Computed values

1. Ga2Al5As4Sb3 (R3m): N12 (remark: without LO-TO splitting) highest optical phonon frequency at Γ 377 cm^-1
2. D022-GaMn<sub>3</sub>, +2% uniaxial strain along [001]: r²SCAN (remark: without LO-TO splitting) highest optical phonon frequency at Γ 258 cm^-1
3. ZnRh<sub>2</sub>Ir (I4/mmm): SevenNet-0 (machine-learned potential) (remark: doubtful: it relaxed to a cell whose proportions differ from the given one's by over 8%; without LO-TO splitting) highest optical phonon frequency at Γ 198 cm^-1
4. PbSn<sub>3</sub>Rh<sub>2</sub> (Fmm2), at 12 GPa: PET-MAD-S 1.6 (machine-learned potential) (remark: without LO-TO splitting) highest optical phonon frequency at Γ 245 cm^-1
5. Ca2Au3Si (R-3m), on the lattice of Ca2Pd3Si: r²SCAN (remark: without LO-TO splitting) highest optical phonon frequency at Γ 327 cm^-1
6. Cu<sub>2</sub>SrSiS<sub>4</sub> (I-42m): PBEsol+D3(BJ) (remark: without LO-TO splitting) highest optical phonon frequency at Γ 540 cm^-1
7. Ga<sub>2</sub>ZrLuLa (I-4m2): PET-OMat-S (machine-learned potential) (remark: without LO-TO splitting) highest optical phonon frequency at Γ 204 cm^-1
8. Bi2N (I41/amd): GGA-PBEsol (remark: without LO-TO splitting) highest optical phonon frequency at Γ 141 cm^-1